DFT results

* Ta5NbC2N4 (Amm2, no. 38): r²SCAN+SOC (remark: doubtful: it includes the strain energy of another functional's geometry) E_f -1.03 eV atom⁻¹
* TiNbC2 (R3m, no. 160): SevenNet-0 (machine-learned potential) E_f -0.58 eV atom⁻¹
* Ba4Mg2BiAsSb2 (Pm, no. 6): r²SCAN+rVV10+SOC (remark: doubtful: it includes the strain energy of another functional's geometry) E_f -1.08 eV atom⁻¹
* RbCdPBr3Cl3 (P1, no. 1): PET-OMAD-S (machine-learned potential) E_f -0.99 eV atom⁻¹
* SrH2PbO2Br2 (Cm, no. 8): MACE-MPA-0+D3(BJ) (machine-learned potential) E_f -1.80 eV atom⁻¹
* Ag2CdSnTe3Se (Cm, no. 8): r²SCAN E_f -0.30 eV atom⁻¹
* Ni2SnIn (P4/mmm): r²SCAN E_f -0.03 eV atom⁻¹
* TiSn2O6 (P-31m, no. 162): SevenNet-0 (machine-learned potential) E_f -2.02 eV atom⁻¹
* lanthanum copper oxytelluride (P4/nmm, no. 129): PBEsol E_f -1.94 eV atom⁻¹
* AgAl7 (P4/mmm, no. 123): HSE06 E_f 0.02 eV atom⁻¹
* MgRu2Al3 (P4/mmm, no. 123): HSE06 E_f -0.67 eV atom⁻¹
* BaIr2BP (I4mm): LDA E_f -0.70 eV atom⁻¹